Calculations on a nearest-neighbor N$_{O}$–S$_{O}$ pair in baddeleyite-type hafnia (charge 0, spin 1/2, on the O site with 4 Hf at a mean 2.20 Å and the O site with 3 Hf at a mean 2.08 Å, about C1 symmetry, nucleus: O with 4 Hf at 2.14 to 2.30 Å, 5.36 Å from the atom with the most spin) with r2SCAN on HSE06 geometries (remark: this charge is never the stable one; the sign means little, as η is near 1) yield a ¹⁷O C$_Q$ of 0.89 MHz.